Computed values

[LDA+U] CuSiO3 (Pmma), Li substituting for Cu, 1 in 8 (remark: not the ground state): net spin moment of the cell = 6 μB, largest spin moment on one atom = 0.677 μB